First-principles data

Within r2SCAN meta-GGA, tetragonal Sn4AlAu3Sr2 (P-4m2) is found to have a volume of 24.9 Å^3/atom.
Within r2SCAN meta-GGA, monoclinic MnMoLa2Si2C (Cm) is found to have an absolute value of the nuclear quadrupole coupling constant of manganese of 20.5 MHz, a highest nuclear quadrupole resonance frequency of manganese of 5.50 MHz, an EFG Vzz (C) of -2.60 ×10²¹ V/m² and a carbon electric field gradient (EFG) asymmetry parameter of 0.40.
Within r2SCAN meta-GGA, orthorhombic NpSr2O4 (Pbam) is found to have a Np spin moment magnitude (with SOC) of 2.43 Bohr magnetons and a total spin magnetic moment with spin-orbit coupling of 2.86 μB per formula unit.
Within r2SCAN meta-GGA, Mo2N (I41/amd) is found to have a shear modulus G of 92.4 GPa, a Young's modulus E of 253 GPa, a Poisson ratio (ν) of 0.37, a crystallographic density Dx of 9.54 g/cc, a bulk modulus B of 320 GPa and a universal elastic anisotropy index of 2.2. In the lab, it shows a density of 9.3 g/cm³ (β, tetragonal). In the lab, Mo2N (fcc, Fm-3m) shows a Young's modulus of 401 GPa (film, nanoindentation). In the lab, Mo2N (phase not stated) shows a bulk modulus of 301 GPa.
CdGaPS (R3m) was studied in GW (G₀W₀@r2SCAN), where its theoretical minimum direct band gap equals 2.29 eV, its Z(VBM) equals 0.77, its quasiparticle residue at the bottom of the conduction band equals 0.80, its theoretical band gap with SOC equals 2.26 eV and its theoretical lowest direct energy gap with spin–orbit effects equals 2.26 eV.
orthorhombic Mg6CaBa5 (Immm) was studied in r2SCAN meta-GGA, where its ε′(633 nm) equals -3.3 and its absorptive part ε2 of the complex permittivity for 633 nm light equals 14.
tetragonal RbCsCl2F8 (I-4) was studied in r2SCAN shifted to the HSE06 gap, where its RI (long-wavelength limit) equals 1.65, its ε∞ equals 2.72, its real part of the complex refractive index at 589 nm equals 1.68, its optical birefringence (λ → ∞) equals 0.373, its Δn(589 nm) equals 0.405 and its Abbe number equals 33.
Within HSE06 hybrid DFT, orthorhombic Ba6PS4 (Cmcm) is found to have a theoretical energy band gap of 0.00 eV.
Within r2SCAN shifted to the HSE06 gap, monoclinic Sc2TmLi3Se6 (C2/m) is found to have a RI (long-wavelength limit) of 2.56, an ε∞ of 6.55, a real part of the complex refractive index at 589 nm of 2.78, an optical birefringence (λ → ∞) of 0.153, a Δn(589 nm) of 0.235 and an optical absorption edge at 1 μm⁻¹ (direct transitions only) of 3.04 eV.
Within r2SCAN+rVV10, monoclinic Ta2ZrSe6 (C2/m) is found to have a CIE 1976 lightness of 68, a CIELAB a* of 2, a CIELAB b* (+ yellow, − blue) of 22 and a C* value in CIELAB color space of 22.
Within r2SCAN meta-GGA, tetragonal Ni5TiSb (P4/mmm) is found to have an absolute value of the nuclear quadrupole coupling constant of antimony of 58.8 MHz and a highest nuclear quadrupole resonance frequency of antimony of 17.6 MHz.
trigonal Ga2Mn3VC2 (P3m1) was studied in r2SCAN meta-GGA, where its number of electrons in occupied 3d states per V atom equals 3.9, its DOS-weighted average of E − EF over occupied V 3d states equals -2.63 eV, its number of electrons in occupied 3d states per Mn atom equals 5.6, its DOS-weighted average of E − EF over occupied Mn 3d states equals -3.02 eV, its number of electrons in occupied 4s states per Ga atom equals 1.2 and its DOS-weighted average of E − EF over occupied Ga 4s states equals -6.79 eV.
Within r2SCAN+rVV10, monoclinic HfSc2Tl2Te6 (C2/m) is found to have a theoretical minimum direct band gap of 1.16 eV and a theoretical band gap with SOC of 0.39 eV.
monoclinic MgSrB2O5 (P2_1/c) was studied in r2SCAN meta-GGA, where its r2SCAN band gap without spin-orbit coupling equals 5.52 eV.
tetragonal CaTlCs2Cl5 (P4/mmm) was studied in r2SCAN+rVV10, where its energy separation ΔE to the next valence band equals 0.38 eV.
tetragonal Mn6Ge2CN (P-4m2) was studied in r2SCAN meta-GGA, where its EFG Vzz (Ge) equals 5.15 ×10²¹ V/m², its germanium electric field gradient (EFG) asymmetry parameter equals 0.24, its absolute value of the nuclear quadrupole coupling constant of germanium equals 24.4 MHz, its highest nuclear quadrupole resonance frequency of germanium equals 4.05 MHz, its EFG Vzz (C) equals -0.12 ×10²¹ V/m² and its carbon electric field gradient (EFG) asymmetry parameter equals 0.00.